Computed values

Compound, System, Theory, Remark, Result
HCl adsorbed on low-cristobalite SiO2(101) with a surface Cl density of 4.9 nm⁻², molecularly adsorbed at 0.61 per nm², HSE06-D3//r²SCAN+rVV10, not checked against measurements, "electronic adsorption energy ΔE_ads, exothermic negative -0.20 eV"
N2O on Cl-precovered Rh(111) (6.0 Cl/nm²), cell cross-section 1.01 nm^2, RPBE//rev-vdW-DF2, the same calculation in rev-vdW-DF2 missed its lab check on clean surfaces, adsorbate binding energy (negative = attractive) 0.05 eV; change in adsorption energy relative to the clean surface (positive = weaker binding) -0.18 eV
SiH4 on the fully Si–H terminated Si(111) surface, molecularly adsorbed at 0.87 per nm², RPBE-D3//r²SCAN+rVV10, not checked against measurements, "electronic adsorption energy ΔE_ads, exothermic negative -0.14 eV"
"tricarbonyl(1,3-cyclohexadiene)ruthenium adsorbed on amorphous Si3N4 with 4.3 NH2 and 4.3 NH per nm²", molecularly adsorbed at 0.86 per nm², r²SCAN+rVV10, "not checked against measurements; one small patch, and a learned potential made the glass; the surface is metastable, as it has a lower form", "electronic adsorption energy ΔE_ads, exothermic negative -0.80 eV"
"Mo(C6H6)2 adsorbed on hydroxylated monoclinic ZrO2(-111), with 4.5 bridging OH per nm²", "coverage 0.75 per nm², intact", r²SCAN+rVV10, not checked against measurements, "electronic adsorption energy ΔE_ads, exothermic negative -0.93 eV"
C2H4 on clean Ru(0001), molecularly adsorbed at 0.99 per nm², rev-vdW-DF2, the same calculation in r2SCAN+rVV10 missed its lab check, "electronic adsorption energy ΔE_ads, exothermic negative -1.45 eV"
Al(CH3CH(CH2)CH3)F2 adsorbed at the Al/Ni-terminated (110) face of NiAl, -, r²SCAN+rVV10//rev-vdW-DF2, the same calculation in rev-vdW-DF2 missed its lab check, "adsorbate binding energy (negative = attractive) -2.19 eV; ΔE_form (ref. Al(s), CH4(g), HF(g), H2(g)) -2.03 eV"
OH on clean monoclinic HfO2(001), molecularly adsorbed at 0.95 per nm², ωB97M-V//r²SCAN+rVV10, "not checked against measurements; the surface is metastable, as it has a lower form; a bond of the surface opens", "electronic adsorption energy ΔE_ads, exothermic negative -2.56 eV"
Mo(CO)6 adsorbed on Mo(110) precovered with 9.1 CO per nm², 1.75 nm² cell, rev-vdW-DF2, this method missed its lab check on clean surfaces, adsorbate binding energy (negative = attractive) -2.56 eV; change in adsorption energy relative to the clean surface (positive = weaker binding) 2.12 eV
Si(OEt)4 adsorbed on amorphous Al2O3 with 7.2 OH per nm², "coverage 0.45 per nm², intact", RPBE-D3//r²SCAN+rVV10, "not checked against measurements; one small patch, and a learned potential made the glass; the surface is metastable, as it has a lower form", "electronic adsorption energy ΔE_ads, exothermic negative -1.44 eV"
hexafluoroacetylacetone (enol) adsorbed on amorphous InGaZnO4 with 6.9 OH per nm², molecularly adsorbed at 0.86 per nm², ωB97M-V//r²SCAN+rVV10, "not checked against measurements; one small patch, and a learned potential made the glass; the surface is metastable, as it has a lower form; at best metastable, as a reacted form is lower in r2SCAN+rVV10; a bond of the surface opens", "electronic adsorption energy ΔE_ads, exothermic negative -1.61 eV"
"1,3-diisopropyltriazene adsorbed on bare Cu(111)", molecularly adsorbed at 0.67 per nm², r²SCAN+rVV10, this method missed its lab check, "electronic adsorption energy ΔE_ads, exothermic negative -1.55 eV"
"InMe3 adsorbed on hydroxylated bixbyite Y2O3(111), with 3.1 bridging OH per nm²", molecularly adsorbed at 0.52 per nm², r²SCAN+rVV10, not checked against measurements, "electronic adsorption energy ΔE_ads, exothermic negative -1.96 eV"
C2H2 adsorbed on N/Ti-terminated TiN(100), -, r²SCAN+rVV10//rev-vdW-DF2, the same calculation in rev-vdW-DF2 missed its lab check, adsorbate binding energy (negative = attractive) -0.87 eV; formation energy w.r.t. CH4(g) + H2(g) 4.04 eV
Zr(NMe2)4 adsorbed on bare rutile TiO2(110), "coverage 0.87 per nm², intact", HSE06-D3//r²SCAN+rVV10, "not checked against measurements; partly dissociated, with a bond stretched by over 18%; the gap nearly closes, so it's sensitive to the cell and method; depends on the slab's thickness; at best metastable, as a reacted form is lower in r2SCAN+rVV10", "electronic adsorption energy ΔE_ads, exothermic negative -3.00 eV"
"atomic F adsorbed on bare Si0.5Ge0.5(100), with buckled dimers (p(2×2))", surface coverage 0.82 /nm², ωB97M-V//r²SCAN+rVV10, the same calculation in r2SCAN+rVV10 missed its lab check; one random arrangement of the alloy, "electronic adsorption energy ΔE_ads, exothermic negative -5.48 eV; adsorption energy E_ads, with ½ E(F2) as the adsorbate reference -4.67 eV"
MoO2Cl2 on the Si-terminated tetragonal MoSi2(112) surface at an initial Cl coverage of 8.1 atoms/nm², cell cross-section 1.24 nm^2, r²SCAN+rVV10//rev-vdW-DF2, "the same calculation in rev-vdW-DF2 missed its lab check on clean surfaces; the surface itself rearranges; the layer rearranges into a higher form than its reference, and a lower one may exist; it may split as it lands; the layer has a lower arrangement that the search missed; may include a further rebuilding of the surface", adsorbate binding energy (negative = attractive) -1.40 eV
"atomic H adsorbed on bare diamond(100), with symmetric dimers (2×1)", coverage 0.99 per nm², ωB97M-V//r²SCAN+rVV10, the same calculation in r2SCAN+rVV10 missed its lab check, "electronic adsorption energy ΔE_ads, exothermic negative -3.90 eV; adsorption energy E_ads, with ½ E(H2) as the adsorbate reference -1.54 eV"